DFT results

Q: What does PBEsol+DMFT at 600 K with a fixed double counting give for Co2Pd3CuZn6 [No. 164] (double counting: fixed, bands: pbesol, kelvin: 600)?
A: The magnetic ions' share of the states at the poorer edge of the gap by DMFT, taken as 0 if there is no gap or a wide band sets it is 0.00 %.

Q: What does r²SCAN+rVV10 give for OsGa2 [No. 139]?
A: The volume is 13.9 Å³ per atom.

Q: What does r²SCAN+rVV10 give for BiSeO2 [Cm]?
A: The calculated least direct gap is 2.38 eV.

Q: What does r²SCAN+rVV10 give for VSBr [Pmmn]?
A: The formation energy is -1.15 eV per atom.

Q: What does r2SCAN give for Co5Ga8 [No. 221]?
A: The shear modulus is 61 GPa and the Young's modulus is 158 GPa.

Task: estimate the HSE06 result for Lu2Cr7N9 [No. 148].
Answer: volume 9.8 Å³ per atom

Experiment gives TiO2 (rutile, P42/mnm) a formation enthalpy of -219 kcal/mol (298 K).
Task: estimate the r2SCAN result for TiO2 [No. 152].
Answer: formation energy -3.19 eV per atom

Task: estimate the r2SCAN result for CrFe3NiAl5 [P4mm].
Answer: calculated band gap 0.00 eV

Task: estimate the r2SCAN result for LiMg2Fe3Te6 [P-31m].
Answer: net magnetic moment 0.00 μB per atom

Task: estimate the r2SCAN result for the BaFe2Ge2 (001) surface [No. 139].
Answer: work function 1.27 eV

Task: estimate the TASK result for P4S10 [No. 2].
Answer: calculated excess of the least direct gap over the band gap in TASK 0.02 eV

Q: What does PBEsol give for the NbCrSn4 (001) surface [No. 22]?
A: The surface energy is 1.09 J/m².

Q: What does HSE06 give for Ge3N4 [No. 220]?
A: The calculated band gap is 3.42 eV.

Task: estimate the PBEsol result for MoPd15Be16 [No. 225].
Answer: bulk modulus 193 GPa

Q: What does r²SCAN+rVV10 give for Au4S [No. 6] (no spin)?
A: The formation energy is 0.07 eV per atom.

Q: What does r²SCAN+rVV10 give for Ni2WO5 [No. 2]?
A: The density is 7.55 g/cm³, the energy above competing phases is 29 meV/atom and the cohesive energy is 5.86 eV/atom.

Task: estimate the r²SCAN+U result for Ni3(PO4)2 [No. 64].
Answer: mass that the first step gives off as O2 4.4 %

Task: estimate the r2SCAN result for LaAg5In2 [No. 123].
Answer: net magnetic moment 0.00 μB per atom

Q: What does r2SCAN give for ScHfTi2CoPd11 [Amm2]?
A: The volume is 15.1 Å³ per atom.

Q: What does r2SCAN give for W5AuBi [No. 160]?
A: The formation energy is 0.67 eV per atom.

Q: What does HSE06 give for BaOs2O6 [No. 162]?
A: The calculated band gap is 2.14 eV.

Q: What does r2SCAN give for Co5Ge [No. 155]?
A: The net magnetic moment is 1.37 μB per atom.

Q: What does r2SCAN give for YIrO4 [No. 14]?
A: The gain of a spin spiral over the lowest collinear order is 0.0 meV per magnetic atom, the angle from collinear of the spiral's nearest spins that turn is 0.00 ° and the twist of the spin spiral is 0 ° per nm.

Q: What does r2SCAN give for the BeB9O13(OH)3 (100) surface [No. 1]?
A: The surface energy is 0.57 J/m².